First-principles data

formula	case	theory	remark	transition-state level on the energy profile, with the gas-phase reactant as zero [eV]
the reaction Ni(iPr-amd)2* → Ni(iPr-amd)* + iPr-amd* on Ni/Si-terminated NiSi(111) precovered with 1.3 N(CH3)2 per nm²	1.54 nm² cell, iPr-amd: N,N'-diisopropylacetamidinate	r2SCAN+rVV10//rev-vdW-DF2	the same calculation in rev-vdW-DF2 missed its lab check on clean surfaces' barriers; the surface itself rearranges; the layer rearranges into a higher form than its reference, and a lower one may exist; DFT didn't follow the whole path	-2.53